DFT results

Crystal & Space group & Case & Theory & Remark & Result \\
\hline
amorphous InGaZnO4 generated with a cooling rate of 270 K/ps & - & In atom (bonded to 5 O; 3.11 Å from the defect) at interstitial H (charge +1; as a hydroxyl; nearest metals Zn at 2.5 Å, In at 2.8 Å, In at 2.8 Å, Ga at 3.0 Å and In at 3.1 Å) & HSE06 on r2SCAN geometries & such values missed their lab check, which had only other elements; a learned potential made the glass & nuclear quadrupole interaction constant C_Q(¹¹⁵In) 183 MHz \\
a-Al2O3 slab with 7.2 surface OH per nm² & - & reaction [C4H9O3P]H* + Ru(EtCp)2 → [C4H9O3P]Ru(EtCp)* + EtCpH (Ru(EtCp)2 = bis(ethylcyclopentadienyl)ruthenium) at a full inhibitor layer of butylphosphonic acid (bound by BuPO3H2 + OH* → PC4H10O3* + H2O; 5.4 per nm²), cell footprint 1.11 nm² & r2SCAN+rVV10 & not checked against measurements; an unconfirmed saddle; one patch of a glass that a learned potential made; the reference layer relaxed to a lower form; the slab has a lower form & transition-state energy referenced to the reactants at infinite separation 2.90 eV; ETS − EIS, with the adsorbed state as initial state (IS) 3.63 eV \\
Ru⁻ formation from gaseous Ru(NH2) by electron attachment with loss of neutral NH2 & - & - & B2GP-PLYP-D3(BJ)//ωB97X-D3(BJ) & not checked against measurements; an atom's spin-orbit lowering may be too small & 0 K thermochemical limit for the reaction 1.78 eV \\
densified non-crystalline SiO2 & - & one Cl2 molecule, in the ring of 9 Si and 9 O forming one cell's limiting constriction, whose centre lies 1.81 Å from the nearest atom of the undistorted network, shortest contact 2.54 Å for Cl···O & rev-vdW-DF2 on r2SCAN+rVV10 geometries & not checked against measurements; the glass is a bond-switching model; for the intact gas, which may also react with the glass & gas permeation barrier, taken as the maximum insertion energy along the easiest path through the glass with respect to the free gas 3.35 eV; percolation barrier for diffusion through the glass, measured from the deepest site 2.88 eV \\
clean (110) surface of molybdenum & - & C atom (in C6H18HfN3; bonded to 3 H and N; C-N 1.45 Å) of the adsorbed product of the step Hf(NMe2)4 → Hf(NMe2)3* + NMe2*, coverage = 0.89/nm2 & RPBE ΔSCF on r2SCAN+rVV10 geometries & not checked against measurements; the product may have lower forms; the hole is probably overscreened in this small cell; a charge-transfer final state, so the main line may lie higher & binding-energy shift ΔEB of the C 1s level from that of C bound to 3 H and N in gaseous Hf[N(CH3)2]4 after addition of the adsorbate-free surface's work function φ -0.61 eV \\
the gas-phase dissociative ionization e⁻ + RuF2(CO) → RuF2 + CO⁺ + 2 e⁻ & - & - & r2SCAN-D4//ωB97X-D3(BJ) & not checked against measurements & 0 K thermochemical limit for the reaction 15.32 eV \\
aqueous Ga-P scission with H3PO4 as the etching species (GaCl2(H2O)-PH2 cluster for GaP) & - & 3 added explicit waters, c(etchant) = 1 mol/L, via initial addition of the new group to the metal & ωB97M-V/SMD//B3LYP-D4 & this method missed its lab check; the change with temperature is unreliable; the metal has fewer neighbors than in many solids, so may react far more easily than its film; the metal may hold too few waters; ωB97M-V's barriers on metals are below measured ones & Gibbs free energy barrier at 80 °C (largest rise from the reactants or any preceding minimum) 50.5 kJ mol⁻¹; log₁₀(k_TST/s⁻¹) per bond (80 °C, [etchant] = 1 M) 5.4; Gibbs free energy barrier at 160 °C (largest rise from the reactants or any preceding minimum) 67.5 kJ mol⁻¹; log₁₀(k_TST/s⁻¹) per bond (160 °C, [etchant] = 1 M) 4.8 \\
isolated neutral Ca–Mn atom pair & - & spin-polarized (unrestricted), lowest state found & scalar-relativistic ωB97M-V & unlike r2SCAN's & number of excess majority-spin electrons at a distance of 1.4 Å 3; number of excess majority-spin electrons at a distance of 2.2 Å 5 \\
gaseous TaI2 & - & name: tantalum diiodide & CCSD(T)//ωB97X-D3(BJ) & not checked against measurements; a ground state's spin is unsure; probably a little low, as the bonds to iodine come out too short & EA (vertical) 1.78 eV; negative-ion vertical detachment energy 1.87 eV \\
isolated neutral Sb–Hg atom pair & - & lowest potential curve found, separated-atom asymptote set to zero & scalar-relativistic r2SCAN & not checked against measurements & pair interaction energy at an interatomic distance of 1.5 Å 39.98 eV; pair interaction energy at an interatomic distance of 1.6 Å 26.14 eV; pair interaction energy at an interatomic distance of 1.8 Å 11.07 eV; pair interaction energy at an interatomic distance of 2 Å 4.556 eV; pair interaction energy at an interatomic distance of 2.2 Å 1.829 eV; pair interaction energy at an interatomic distance of 2.4 Å 0.691 eV \\
tetragonal (P42/nmc) ZrO2 with Ce on 12.5% of the cation sites, with the dopants clustered on neighbouring sites & - & stress-free, Zr28Ce4O64 cell & HSE06 hybrid DFT & the same calculation in r2SCAN+rVV10 missed its lab check & mean static relative permittivity at constant strain 55.4; lowest principal low-frequency permittivity at constant strain, electronic plus ionic 19.8; intermediate principal value of the clamped static dielectric tensor 72.5; highest principal static relative permittivity at constant strain 73.9 \\
amorphous indium gallium oxide with an atomic In:Ga ratio of 1:1 & - & In atom (bonded to 5 O; 3.34 Å from the defect) at interstitial H (charge -1; as H on metal; nearest metals Ga at 1.7 Å, In at 2.0 Å, Ga at 3.3 Å, In at 3.3 Å and In at 3.4 Å) & HSE06 on r2SCAN geometries & such values missed their lab check, which had only other elements; a learned potential made the glass; usually not the lowest form at this charge & nuclear quadrupole interaction constant C_Q(¹¹⁵In) -240 MHz \\
ZrO2 on Al2O3 (both amorphous) & - & O atom (bonded to 3 Al at 1.73 to 1.90 Å; 2.2 Å from the defect's centre; 2.0 Å into the amorphous Al2O3 from the interface) at interstitial H (charge -1; 2.0 Å into the amorphous Al2O3 from the interface) in a stack & PBEsol ΔSCF on HSE06 geometries & atoms' shifts narrowly missed their lab check; one small model of the interface; includes a wider rearrangement of the stack & O 1s core-level shift (CLS) referenced to the same atom in the defect-free cell -0.62 eV; O 1s binding-energy shift excluding final-state screening, vs. the same atom with no defect -1.00 eV; final-state term of ΔEB(O 1s) relative to the same atom in the defect-free model 0.38 eV \\
gas-phase dissociation SnH2Et⁺ → SnHEt⁺ + H & - & - & ωB97M-V//ωB97X-D3(BJ) & not checked against measurements & reaction energy for dissociation at 0 K 2.90 eV \\
Ru(PF3)(ads) on Ru(0001) & - & - & rev-vdW-DF2 & a bond is so stretched that an adsorbate may be little more than its pieces; a ligand is bound by another atom than usual & q_Bader(ads) -0.09 e; ΔWF on adsorption, 1.02 nm² per adsorbate -0.19 eV; maximum harmonic vibrational wavenumber of the adsorbate 801 cm^-1 \\
gas-phase reaction C2H2 → CHC + H & - & - & r2SCAN-D4//PBE0-D3(BJ) & - & 298 K enthalpy of reaction 544.4 kJ mol⁻¹ \\
TiN(001)/monoclinic HfO2(010)/TiN(001) capacitor with excess oxygen (3.7 atoms/nm²) & - & Hf atom (bonded to 1 N at 1.99 Å and 5 O at 2.04 to 2.36 Å; bonded to the added N; 3.0 Å into the monoclinic HfO2(010) from the electrode's outer plane) at interstitial N (1.7 Å into the monoclinic HfO2(010) from the electrode's outer plane) in a stack & LAK ΔSCF on r2SCAN geometries & atoms' shifts narrowly missed their lab check; one small model of the interface; includes a wider rearrangement of the stack; the shift's zero is unsure by a few tenths of an eV; the frozen core made Hf's shifts 21% too large in test molecules & Hf 4f core-level binding-energy shift ΔEB from the mean peak position 3 to 5.5 Å from the metal in monoclinic HfO2(010) with the defect absent -0.88 eV \\
Hf0.5Zr0.5O2:Lu (Pca2₁, 12.5% cation-site substitution, 3.12% of O sites vacant for charge balance) & - & zero stress, single Hf14Zr14Lu4O62 SQS, homogeneous polarization switching via the tetragonal phase & r2SCAN+rVV10 & not checked against measurements & transition-state energy for polarization switching, relative to the initial polar state 27.0 meV per formula unit; energy of the polarization-reversed state with respect to the starting state, for a fixed dopant arrangement 25.7 meV per formula unit; switched charge density along c divided by two (Ps) 37.4 μC/cm² \\
aqueous-phase transformation of octahedral [ZnCl(H2O)5]⁺ (S = 0) into trigonal bipyramidal [ZnCl(H2O)4]⁺ (S = 0) & - & H₂O(l) used to balance the equation & r2SCAN-D4/SMD//B3LYP-D4 with no outer waters & not checked against measurements & change in standard Gibbs free energy at 25 °C 3.3 kJ mol⁻¹ \\
gaseous RuI2 & - & name: ruthenium diiodide & PBE0-D3(BJ)//ωB97X-D3(BJ) & not checked against measurements; probably a little low, as the bonds to iodine come out too short & EA (vertical) 2.73 eV; negative-ion vertical detachment energy 2.81 eV \\
decomposition SiH2Cl2* → SiH2Cl* + Cl* over Ni-terminated δ-Ni2Si(100), indexed with b < a < c & - & - & harmonic transition-state theory on r2SCAN+rVV10//rev-vdW-DF2 & the same calculation in rev-vdW-DF2 missed its lab check on barriers; it probably has a faster way to split & log10(k1/s⁻¹), forward step, T = 200 °C 5.9; log10(k1/s⁻¹), forward step, T = 300 °C 7.1; log10(k1/s⁻¹), forward step, T = 400 °C 8.0; log10 kb (s⁻¹ per site, unit coverages) at 300 °C 1.7; log10 of the reaction probability per gas-surface collision at 300 °C 0.0 \\
[Si(C6H4O2)(OH)3]⁻(aq) & - & trigonal bipyramidal, singlet, ligand bound by 2 phenolic O; ligand, in any protonation state: catecholate & ωB97M-V/SMD//B3LYP-D4 with no outer waters & - & lowest Wiberg bond order from Si to the ligand's phenolic O 0.47; highest Wiberg bond order from Si to the ligand's phenolic O 0.60; minimum Si–OH Wiberg bond order 0.61; Si–OH Wiberg bond order (highest value) 0.69 \\
solid Al2(C7H10F6NO2)2(Me)4 (C7H10F6NO2 has SMILES COCCNCC([O-])(C(F)(F)F)C(F)(F)F) & - & molecular crystal, space group P21/c, 2 formula units per primitive cell, hypothetical packing copied from the In analogue & PBE0-D4//rev-vdW-DF2 & the same calculation in rev-vdW-DF2 missed its lab check on differences between like compounds; melting and decomposition are ignored; this method overstates metal-organics' vapor pressures, on average over tenfold & log₁₀(P_sat/Pa) at 0 °C 2.6; log₁₀(P_sat/Pa) at 25 °C 3.9; log₁₀(P_sat/Pa) at 50 °C 5.0; log₁₀(P_sat/Pa) at 100 °C 6.8; subl. temp. (VP = 1 mmHg) 266 K \\
defect complex of an oxygen vacancy and an added nitrogen atom near the a-SiO2/a-InGaZnO4 heterointerface & - & within non-crystalline SiO2, 0.3 Å from interface no. 1 & TASK & one site in one model; a metastable level in HSE06; includes a wider rearrangement of the stack; the same calculation in HSE06 missed its lab check & (+3/+2) charge transition level above the a-InGaZnO4 VBM 1.36 eV; (+2/+1) charge transition level above the a-InGaZnO4 VBM 0.71 eV; (+1/0) charge transition level above the a-InGaZnO4 VBM 0.57 eV; (0/-1) charge transition level above the a-InGaZnO4 VBM 1.35 eV \\
elementary step SiH3F* → SiH3* + F* on the Si-terminated (011) surface of MnP-type RhSi (axes b < a < c) & - & - & harmonic transition-state theory on optB88-vdW//rev-vdW-DF2 & the same calculation in rev-vdW-DF2 missed its lab check on barriers; only an estimate, as no saddle converged & log10(k1/s⁻¹), forward step, T = 200 °C 11.6; log10(k1/s⁻¹), forward step, T = 300 °C 11.9; log10(k1/s⁻¹), forward step, T = 400 °C 12.1; log10 kb (s⁻¹ per site, unit coverages) at 300 °C 3.1; log10 of the reaction probability per gas-surface collision at 300 °C -0.2 \\
diamond cubic Si & Fd-3m & C on Si's site next to Pt on Si's site, charge 0, C3v symmetry, atom: the defect's C, with 3 Si and 1 Pt as neighbours & r2SCAN meta-GGA & - & on-site IFC along the stiffest principal axis (rest of the lattice fixed) 14.7 eV/Å²; intermediate principal value of the onsite force-constant tensor Φii (all other atoms clamped) 13.9 eV/Å²; on-site IFC (softest axis, other atoms fixed) 11.6 eV/Å² \\
orthorhombic SnNi2Y2 & Immm & r2SCAN-relaxed structure, a < b < c & HSE06 hybrid DFT & - & resistivity–mean free path product for transport along a, constant-λ approximation 16.2 ×10⁻¹⁶ Ω m²; ρλ along the b axis at constant λ 27.8 ×10⁻¹⁶ Ω m²; (ρ₀λ)_c, constant mean free path 14.8 ×10⁻¹⁶ Ω m²; ρ0λ from the directionally averaged conductivity in the constant-mean-free-path approximation 18.1 ×10⁻¹⁶ Ω m² \\
amorphous indium zinc oxide with an atomic In:Zn ratio of 2:1 & - & In atom (neighbours O at 2.17, 2.17, 2.21, 2.21, 2.32 and 2.33 Å; H at 2.30 Å; nearest metal Zn at 3.21 Å; 2.3 Å from the defect) at interstitial H (charge 0; as H on metal; nearest metals Zn at 1.7 Å, In at 2.3 Å, Zn at 2.4 Å, Zn at 2.6 Å and In at 3.2 Å) & r2SCAN meta-GGA & a learned potential made the glass; the structure isn't a minimum in HSE06; this method's Ga and In couplings were 30 to 70% too small in two measured radicals; the isotropic part lacks core polarization; this form is never the stable one in HSE06 & ¹¹⁵In isotropic hyperfine coupling constant -100 MHz; ¹¹⁵In A-tensor principal value (smallest by absolute value) -91.0 MHz; principal ¹¹⁵In hyperfine coupling constant of intermediate magnitude -104 MHz; principal hyperfine parameter Aii of ¹¹⁵In (largest in magnitude) -105 MHz \\
Si-terminated IrSi(011) bearing a NH adlayer (axes b < a < c) & - & 1.57 nm² of surface per periodic cell & RPBE//rev-vdW-DF2 & not checked against measurements; the surface itself rearranges; lies above a mixture of thinner and denser layers in rev-vdW-DF2 & adsorbate formation energy averaged over the layer, 12.7 nm⁻², with chemical potentials set by NH3(g) and H2(g) 0.90 eV; adsorbate formation energy averaged over the layer, 14.0 nm⁻², with chemical potentials set by NH3(g) and H2(g) 1.04 eV; adsorbate formation energy averaged over the layer, 14.6 nm⁻², with chemical potentials set by NH3(g) and H2(g) 1.12 eV \\
H2* -> 2 H* on Si-terminated NiSi2(111) & - & - & rev-vdW-DF2 & not checked against measurements & reaction energy for separately adsorbed reactants and products -0.52 eV \\
gaseous SiH3NH & - & - & ωB97M-V//ωB97X-D3(BJ) & not checked against measurements & adiabatic ionization energy (AIE) including structural rearrangement of the cation 5.77 eV \\
zinc-blende gallium antimonide & - & Ni-for-Ga substitution (Ni_{Ga}) & r2SCAN+rVV10 & this charge state isn't settled & Q_Bader(Ni), q = 0 -0.08 e; Q_Bader(Ni), q = -2 -0.17 e \\